First-principles data

B2 MgAg [Pm-3m], +4.5% biaxial strain in the (001) plane by GGA-PBEsol (remark: doubtful: the k-mesh, or the interpolation on it, may be too coarse) -> average in-plane normal stress (+ tensile, − compressive) 3.618 GPa
sphalerite (ZnS), under biaxial strain of +1.2% in the (001) plane by GGA-PBEsol (remark: doubtful) -> average in-plane normal stress (+ tensile, − compressive) 0.867 GPa
CaCuO2 [P4/mmm], +1% biaxial strain in the (100) plane by PBE+D3(BJ) (remark: doubtful) -> average in-plane normal stress (+ tensile, − compressive) 2.134 GPa
SnGeSSe [R3m], +1.5% biaxial strain in the (0001) plane by GGA-PBEsol -> average in-plane normal stress (+ tensile, − compressive) 1.302 GPa